Simulation summary

crystal  space group  system  theory  remark  result
Si(100)-(2×1):F with F–Si–Si–F dimers  -  C atom (in C2H4O2; bonded to 3 H and C) of reacted acetic acid (inserted into a surface Si-Si bond), adsorbate coverage of 0.85 per nm²  PBEsol ΔSCF on r2SCAN+rVV10 geometries  other products may be lower  C 1s core ionization energy (relative to the vacuum level of the surface with no adsorbate, calibrated using one experimental peak) 290.98 eV
NiAl(001)/PbTiO3(001)/NiAl(001) capacitor (P4mm film, Ni-terminated electrodes) under short-circuit boundary conditions  -  17 cation layers, TiO2-terminated, CsCl-type NiAl strained to match the film, abrupt interfaces, single domain  RPBE on r2SCAN+rVV10 geometries  not checked against measurements; carriers spilled into the film in r2SCAN+rVV10, so barriers and fields reflect a pinned band edge, not the interface  through-thickness electric field in the film (positive along P, negative against it) -3.1 MV/cm
hexagonal LaPdSn  P-62m  at the r2SCAN equilibrium geometry  r²SCAN  -  ballistic conductance per unit area across the (0001) plane 0.222 ×10¹⁵ S/m²; ballistic conductance per unit area across the (10-10) plane 0.105 ×10¹⁵ S/m²; ballistic conductance per unit area across the (11-20) plane 0.105 ×10¹⁵ S/m²; ballistic conductance per unit area across the (10-11) plane 0.209 ×10¹⁵ S/m²
Sc-doped m-ZrO2 (P21/c), 18.8 cat% Sc, with 4.69% compensating O vacancies  -  fully relaxed, single Zr26Sc6O61 SQS  GGA-PBEsol  not checked against measurements  orientationally averaged ε∞ 5.09
orthorhombic Li2Tl  Cmcm  r2SCAN-optimized geometry with lattice parameters a < c < b  r2SCAN + Boltzmann transport with a constant mean free path  not checked against measurements  transverse ordinary magnetoresistance Δρ/ρ0 (three-axis mean, B × mean free path = 100 T·nm) 1.6 %; transverse ordinary magnetoresistance Δρ/ρ0 (three-axis mean, B × mean free path = 1000 T·nm) 37 %; longitudinal orbital magnetoresistance Δρ/ρ at Bℓ = 100 T nm, averaged over three axes 0.49 %; longitudinal orbital magnetoresistance Δρ/ρ at Bℓ = 1000 T nm, averaged over three axes 14 %
PF3 adsorbed on the Si-terminated CoSi2(111) surface  -  -  optB88-vdW//rev-vdW-DF2  the same calculation in rev-vdW-DF2 missed its lab check on binding energies  harmonic ΔG_ads at 200 °C, 10 Pa 0.14 eV; harmonic ΔG_ads at 300 °C, 10 Pa 0.40 eV; harmonic ΔG_ads at 400 °C, 10 Pa 0.65 eV
gas-phase reaction InH2(OiPr) → InH2(OH) + propene  -  -  ωB97M(2)//PBE0-D3(BJ)  not checked against measurements  reaction enthalpy change, ΔH_rxn (298 K) 59.3 kJ mol⁻¹
a-In–Ga–Zn–O with cation ratio In:Ga:Zn = 2:1:1  -  In atom (bonded to 5 O; 2.57 Å from the defect) at an O vacancy holding one H (charge +1; as H on metal; the missing O was bonded to 2 In and 2 Zn; nearest metals Zn at 1.8 Å, Zn at 2.0 Å, In at 2.3 Å, In at 2.6 Å and Ga at 3.4 Å)  HSE06 on r2SCAN geometries  such values missed their lab check, which had only other elements; a learned potential made the glass  nuclear quadrupole interaction constant C_Q(¹¹⁵In) -197 MHz
tetragonal Zr2Au2In  P4/mbm  at the r2SCAN equilibrium geometry  LAK  -  Fermi velocity averaged over the Fermi surface 4.69 ×10⁵ m/s
monoclinic zirconium dioxide  -  N in an interstitial position, charge +2, spin 1/2, about C1 symmetry, nucleus: N with 2 O at 1.35 to 1.36 Å and 3 Zr at 2.41 to 2.93 Å, part of the defect and with the most spin  PBEsol on HSE06 geometries  -  isotropic part of the nitrogen-14 hyperfine tensor 26.0 MHz; ¹⁴N dipolar HFCC A_dip (A∥ = A_iso + 2A_dip) 37.0 MHz; ¹⁴N nuclear quadrupole coupling constant 4.98 MHz; Voronoi spin population of the atom 0.599 electrons
O vacancy near the interface of amorphous Al2O3 on cubic bixbyite In2O3(001)  -  4.7 Å into the bixbyite In2O3 from interface 1, total charge +2, reaction: H in the O vacancy + H on a nearby anion → the vacancy + H2  HISS + transition-state theory with a kT/h prefactor  one path at one site in one model; the H2 is bound to the site; not checked against measurements  order of magnitude, log10(k/s⁻¹), of the forward rate with zero-point vibrational energy correction at 125 °C 0.6; order of magnitude, log10(k/s⁻¹), of the forward rate with zero-point vibrational energy correction at 400 °C 5.8
the reactant complex of the gas-phase ligand exchange Co(tmeda)Cl2 + AlH3 → CoH(tmeda)Cl + AlH2Cl  -  quartet; tmeda: tetramethylethylenediamine  ωB97X-D3(BJ)  -  Co-Cl bond length (bond that breaks during the reaction) 2.29 Å; MBO(Co–Cl) for the bond broken during the reaction 0.65; Al-H bond length (bond that breaks during the reaction) 1.62 Å; MBO(Al–H) for the bond broken during the reaction 0.84; Co–H distance (bond formed in the reaction) 3.63 Å; Mayer bond order of the Co–H bond formed in the reaction 0.00
gaseous Re(O)Me  -  name: methyloxorhenium  ωB97X-D3(BJ)  -  Hirshfeld charge on Re 0.35 e; Hirshfeld charge on O -0.27 e; net Hirshfeld charge on the Me ligand -0.08 e; net Hirshfeld spin population at the Re site 1.90; net Hirshfeld spin population at the O site 0.04; Hirshfeld spin population on the methyl ligand 0.06
amorphous Ga-Zn oxide (Ga:Zn = 1:1)  -  O atom (bonded to 2 Ga and 1 Zn; 2.69 Å from the defect) at an O vacancy holding one H (charge -1; as H on metal; the missing O was bonded to 3 Ga; nearest metals Ga at 1.8 Å, Ga at 1.9 Å, Ga at 2.3 Å, Zn at 3.1 Å and Zn at 3.2 Å)  r²SCAN  not checked against measurements; a learned potential made the glass; metals trap two of the electrons, and in HSE06 such forms are almost never as stable as charge +1; without the cell's charged background, about 0.2 eV higher per unit of positive charge; with the core hole its sign may differ  O 1s XPS binding energy shift (initial-state approximation) referenced to the mean of all O sites in the defect-free film 0.36 eV; initial-state ΔBE(O 1s) vs. the same atom without the defect -0.06 eV
the gas-phase dissociative ionization e⁻ + TiCl3(OSiH3) → TiCl2(OSiH3) + Cl⁺ + 2 e⁻  -  -  CCSD(T)//ωB97X-D3(BJ)  not checked against measurements; some of this molecule's thresholds have a large triples correction  thermochemical threshold Eth(0 K) 16.97 eV
isolated Li atom on a suspended pristine 1T-PtSe2 monolayer  -  -  RPBE on r2SCAN+rVV10 geometries  the same calculation in r2SCAN+rVV10 missed its lab check  Eb at the lowest-energy site, relative to the free atom (positive = bound) 1.71 eV; saddle-point energy for passing through, measured from the free-atom limit -0.10 eV